DFT results

When a 3-atom Rh nucleus on low-cristobalite SiO2(101) covered with 4.9 Si-CH3 moieties per nm² (putative global minimum, unreacted with the surface) is calculated with r2SCAN+rVV10 (remark: this method missed its lab check; rests on an intact structure that is metastable against reacting with the surface), the ΔE per atom relative to bulk metal is 3.45 eV and the Eb/n relative to isolated gas-phase atoms (positive = bound) is 2.34 eV.
We ran PBEsol ΔSCF on r2SCAN+rVV10 geometries on a Si atom (in ClH7HfN3Si; bonded to 2 H, 2 N and Cl) of the adsorbed product of the step Hf-N-H* + SiH2Cl2 → Hf-N-SiH2Cl* + HCl (earlier: HfCl4 binds at N-H and loses Cl as HCl, then NH3 replaces the grafted group's Cl with NH2, releasing HCl (three times)) on (0001) surface of β-Si3N4 with NH2 and NH coverages of 6.0 and 6.0 nm⁻² (adsorbed at a surface density of 0.67 × 10¹⁴ per cm²) (remark: not checked against measurements; the product may have lower forms) and found that its Si 2p3/2 BE shift relative to gas-phase SiH2Cl2 (Si bonded to 2 H and 2 Cl) is -4.76 eV.
When BHF* dissociation to BH* + F* at the (111) surface of molybdenum is calculated with harmonic transition-state theory on optB88-vdW//rev-vdW-DF2 (remark: the same calculation in rev-vdW-DF2 missed its lab check on barriers), the log10(kf/s⁻¹) at 200 °C is 9.5, the log10(kf/s⁻¹) at 300 °C is 10.1, the log10(kf/s⁻¹) at 400 °C is 10.5 and the common logarithm of the rate constant of the back reaction in s⁻¹ per site, at 300 °C and unit coverages is 5.3.
When a free-standing (001) film of 4 cation layers cut from tetragonal (P42/nmc) Hf0.5Zr0.5O2 (indexed on a 3.6 × 3.6 × 5.2 Å cell, Hf and Zr in alternate planes, in-plane lattice relaxed, with areas as cut, bare) is calculated with LDA on r2SCAN+rVV10 geometries (remark: not checked against measurements; the film left that phase as it relaxed, and what it became depends on the search), the slab energy in excess of the bulk crystal divided by the total area of both surfaces is 1.158 J/m2, the E − E(bulk monoclinic P21/c) is 547.6 meV per cation and the absolute vacuum-level difference between the two surfaces is 0.00 eV.
We ran LAK on r2SCAN geometries on an In atom (neighbours O at 2.05, 2.06, 2.14, 2.14 and 2.20 Å; nearest metal In at 3.23 Å; 2.59 Å from the defect) at an O vacancy (charge +2; the missing O was bonded to 3 In; nearest metals In at 2.1 Å, In at 2.2 Å, In at 2.6 Å, In at 2.7 Å and Zn at 3.6 Å) in amorphous oxide with a metal composition of In:Ga:Zn = 3:1:2 (remark: such values missed their lab check, which had only other elements; a learned potential made the glass) and found that its ¹¹⁵In NMR quadrupolar coupling parameter C_Q is 248 MHz and its η (EFG) is 0.17.
We ran PBEsol on r2SCAN+rVV10 geometries on anatase-phase TiO2 with 1 Ti replaced by Al and 1 O replaced by Cl in a cell of 16 formula units (lowest-energy configuration found, zero stress, space group P1, axes of the ideal anatase cell with a ≤ b) (remark: not checked against measurements) and found that its mean Born dynamical charge of oxygen in the a direction is -3.22 e, its site-averaged b-axis Born effective charge of oxygen is -3.04 e, its Born effective charge along c averaged over all O ions is -2.78 e, its mean Born dynamical charge of chlorine in the a direction is -0.45 e, its site-averaged b-axis Born effective charge of chlorine is -1.77 e and its Born effective charge along c averaged over all Cl ions is -1.14 e.
We ran r2SCAN+rVV10 on HfCl4 adsorbed on a full inhibitor layer of (dimethylamino)trimethylsilane (bound by SiMe3(NMe2) → SiC5H14N* + ½ H2; 1.9 per nm²), less one molecule per cell, on bare Ru(0001) (1.57 nm² cell) and found that its shortest Cl–Ru distance between the molecule and the surface (Cl in the molecule, Ru in the surface) is 2.48 angstrom, its shortest Hf–Ru distance between the molecule and the surface (Hf in the molecule, Ru in the surface) is 2.55 angstrom, its precursor Hf height above the top non-hydrogen atom of the undisturbed layer is -2.3 angstrom and its net Bader charge of the adsorbed molecule is -0.50 e.
We ran r2SCAN+rVV10//rev-vdW-DF2 on the NHNH adsorbate on the mixed molybdenum/nitrogen termination of beta-Mo2N(001) (remark: the same calculation in rev-vdW-DF2 missed its lab check) and found that its surface binding energy of the adsorbate, Eb (negative if bound) is -3.81 eV and its formation energy referenced to gas-phase NH3 and H2 is -0.23 eV.